Calculated properties

We ran r2SCAN with HSE06 band edges on W3Bi on amorphous Al2O3 (remark: a learned potential made the glass; doubtful) and found that its φBp is 4.23 eV. When I41md TaP(101) on I4mm Pb2ZrTiO6(100) [perovskite (110)] is calculated with r2SCAN+rVV10 with HSE06 band edges (remark: this method failed a lab check: a barrier's change between two metals on one substrate), the φBp is 2.74 eV. When a Si0.4Zr0.6O2/GaN gate stack is calculated with r2SCAN with hybrid band edges (remark: a learned potential made the glass), the valence band offset of GaN with respect to Si0.4Zr0.6O2 is 1.50 eV. We ran r2SCAN with HSE06 band edges on the Bi3Hf–ZrO2 interface (remark: a learned potential made the glass; doubtful) and found that its φBp is 4.12 eV. We ran r2SCAN with HSE06 band edges on the Ga3Y–ZrO2 interface (remark: a learned potential made the glass; doubtful) and found that its φBp is 4.20 eV. When the Ta3V–HfO2 interface is calculated with r2SCAN with HSE06 band edges (remark: a learned potential made the glass; doubtful), the φBp is 4.26 eV. When NiSc on amorphous HfSiO4 is calculated with r2SCAN with HSE06 band edges (remark: a learned potential made the glass; doubtful), the φBp is 5.03 eV. We ran r2SCAN with HSE06 band edges on the Bi3Ga–SiO2 interface (remark: a learned potential made the glass; doubtful) and found that its φBp is 5.11 eV.